DFT results

| Crystal | Space group | Case | Theory | Remark | Fraction of the adsorbate-free film's ballistic conductance along the same lattice direction |
|---|---|---|---|---|---|
| Rh | Fm-3m | suspended (111)-oriented film, 1.76 nm in thickness,, 8 atomic planes, ordered array of 8 N adatoms per nm² on the upper surface, at 300 K, current flow in the [1-21] direction | RPBE on rescaled r²SCAN geometries | not checked against measurements; functionals differ widely on its moments; for the clean film: the relaxation wasn't fully converged | 0.913 |
| Ir | Fm-3m | suspended (110)-oriented film, 0.68 nm in thickness,, 5 atomic planes, ordered array of 9.5 N adatoms per nm² on the upper surface, at 300 K, current flow in the [1-10] direction | PBEsol on rescaled r²SCAN geometries | not checked against measurements; for the clean film: functionals differ widely on its moments | 0.732 |
| nickel silicide (NiSi$_{2}$) | Fm-3m | suspended (111)-oriented film, 0.62 nm in thickness,, 6 atomic layers thick, terminated on each side by Si 0.78 Å above the next Ni plane before relaxation, ordered top-side O adsorption at 8×10¹⁴ atoms/cm², [1-21] transport at 300 K | DFT (r2SCAN) | not checked against measurements; for the clean film: a slightly lower magnetic state may exist | 0.622 |